Q: What does r2SCAN on r2SCAN+rVV10 geometries give for a Co atom (bonded to H and 4 C, and to 3 Rh of the surface) of intact adsorbed CoCp2 on bare Rh(111) slab (1.01 nm⁻² coverage) (remark: partly dissociated, with a bond stretched by over 18%; includes a rearrangement of the slab)?
A: The Bader atomic charge q(Co) in the electronic ground state is 0.60 e and the ground-state local spin moment of Co is -1.78 μ_B.

Task: estimate the DFT-r2SCAN result for vacancy-assisted Co migration in RhAl (space group Pm-3m) (substitutional on the Al site, paired with V_Al).
Answer: cobalt Bader net charge in the minimum-energy state 0.43 e, μ(Co) in the lowest-energy state 2.08 μ_B, ground-state relaxation volume -6.3 Å³, closest Co-Rh contact in the lowest-energy structure 2.59 Å and closest Co-Al contact in the lowest-energy structure 2.94 Å

Task: estimate the DFT-r2SCAN result for Co substituting for Si in IrSi (space group Pnma).
Answer: partial charge on cobalt from Bader analysis 0.47 e, μ(Co) 2.11 μ_B, relaxation volume ΔV_rel 0.4 Å³, minimum Co-Ir distance 2.51 Å and minimum Co-Si distance 2.56 Å

Q: What does DFT-r2SCAN give for vacancy-assisted Co migration in PtAl2 (space group Fm-3m) (substitutional on the Al site, paired with V_Al)?
A: The Bader charge on Co at the saddle point is -0.04 e, the magnetic moment of Co at the transition state is 1.88 μ_B, the transition-state relaxation volume is -3.7 Å³, the d_min(Co-Pt) at the TS is 2.50 Å and the d_min(Co-Al) at the TS is 2.51 Å.